LiTlZnSe2 in C2/m, (110) surface, 11.6 Å film; hybrid DFT (HSE06); electron affinity χ 3.27 eV
Rb2GeBr2I2 in I4/mmm, (100) surface, 13.6 Å film; DFT (PBEsol); surface energy γ 0.17 J m⁻²
Y3Ir2Pd in C2/m, Cd substituting for Pd, 1 in 4; TM (remark: doubtful: it includes the strain energy of another functional's geometry); substitution energy 1.17 eV
MoPtPdNi in P4mm; EAM (force field) (remark: doubtful: it relaxed to a cell whose proportions differ from the given one's by over 8%); average volume per atom 14.2 Å3/atom
NbGe, (001)-oriented slab, ~10 Å thick, outermost Nb replaced by Ta; DFT (r2SCAN); D(E) averaged from about 0.2 eV below to about 0.2 eV above EF 0.403 states/eV per atom
TiAl3-type Pd3Ta, Au at the Pd position (site 2 of 2), 1 out of 27; hybrid DFT (HSE06); substitution energy 0.71 eV
Cu5Au3In in Imm2; SOGGA; enthalpy of formation -0.05 eV/atom
MoWV2Te8 in P3m1, Cr at the Mo position, 1 out of 4; hybrid DFT (HSE06) (remark: doubtful); calculated widest band gap in the vicinity of the Fermi level 0.333 eV; calculated gap between the highest occupied and lowest unoccupied levels 0.333 eV; total spin magnetic moment of the cell 8 Bohr magnetons; max. atomic spin moment ms 2.940 Bohr magnetons
Cu2Nb (110) in I4/mmm, 9.6 Å slab; DFT (PBEsol); D(E) averaged from about 0.2 eV below to about 0.2 eV above EF 0.735 states/eV per atom
La3Pt3Ge in P-1, (010) surface, 10.9 Å film; MACE-MPA-0 (machine-learned potential) (remark: doubtful); surface energy γ 0.64 J m⁻²
Ti3Ni4Ge2Si2 in C2/m, Zn substituting for Ni, 1 in 12; PET-OMat-S (machine-learned potential); substitution energy 1.30 eV
Ag2Na4PSb in Amm2, Si at the Sb position, 1 out of 4; DFT (PBEsol) (remark: doubtful: the moment doesn't fit the electron count, so bands are partly filled on this k-mesh); total spin magnetic moment of the cell 0.772 Bohr magnetons; max. atomic spin moment ms 0.160 Bohr magnetons
Mg2ZnO3 in P42/mmc, In substituting for Zn, 1 in 4; DFT (PBEsol) (remark: doubtful); total spin magnetic moment of the cell 0.148 Bohr magnetons; max. atomic spin moment ms 0.009 Bohr magnetons
hexagonal Sb2Te, S at the Te position (3-fold site), 1 out of 12; HISS (remark: doubtful); D(E) averaged from about 0.4 eV below to about 0.4 eV above EF 0.104 states/eV per atom
Pd13Pt2Au18 in P1, close pair; GAM; D(E) averaged from about 0.4 eV below to about 0.4 eV above EF 0.631 states/eV per atom
ScZrTiAl in P4/nmm, neutral Zr vacancy, 32-atom cell; r2SCAN+SOC; D(E) averaged from about 0.4 eV below to about 0.4 eV above EF 1.052 states/eV per atom